Computed values

Compound  Symmetry  System  Functional  Remark  Result
Mo(110)/monoclinic HfO2(010)/Mo(110) with an excess of 5.6 O atoms nm⁻²  -  Hf atom (bonded to 6 O at 2.02 to 2.18 Å and 1 H at 2.10 Å; bonded to the added H; 5.4 Å into the monoclinic HfO2(010) from the electrode's outer plane) at interstitial H (4.1 Å into the monoclinic HfO2(010) from the electrode's outer plane) in a stack  r2SCAN  one small model of the interface; includes a wider rearrangement of the stack; atoms move off their sites  Bader charge of Hf (ground state) 2.68 e
hafnium in place of an ruthenium atom in amorphous Ru72B28  -  avg. over sites  r2SCAN  a learned potential made the glass  Bader charge of Hf 1.67 e; Bader volume of Hf 11.4 Å³; magnetic moment of Hf 0 μB; distance from Hf to its nearest atom 2.43 Å
Nb  Im-3m  Hf on Nb's site  r2SCAN  -  Bader charge of Hf 0.74 e; magnetic moment of Hf 0 μB; relaxation volume 3.7 Å³; shortest Hf-Nb distance 2.92 Å
clean m-HfO2(001)  -  surface Hf atom (bonded to 5 O, and to As of the adsorbate; 0.9 Å below the adsorbate-free surface's top heavy atom) beside intact adsorbed AsH3, at a coverage of 0.95/nm²  r2SCAN on r2SCAN+rVV10 geometries  the surface is metastable, as it has a lower form  Bader charge of Hf (ground state) 2.55 e; Bader charge of Hf (with the core hole, counting its charge) 2.65 e
HfSiO4  I41/amd  P on Si's site next to a vacancy of Hf, charge -1  r2SCAN  -  Bader charge of Hf (one atom 4.1 Å from the defect's centre) 2.73 e; Bader charge of O (one atom 4.1 Å from the defect's centre) -1.44 e; Bader charge of Hf (one atom 5.5 Å from the defect's centre) 2.71 e
pristine Pd(111)  -  Hf atom (bonded to 4 Cl, and to 3 Pd of the surface) of intact adsorbed HfCl4, at a coverage of 0.95/nm²  r2SCAN on r2SCAN+rVV10 geometries  -  Bader charge of Hf (ground state) 2.18 e; Bader charge of Hf (with the core hole, counting its charge) 1.98 e; adsorbate's gain of Bader electrons with the core hole (which overstates the charge transfer) 0.97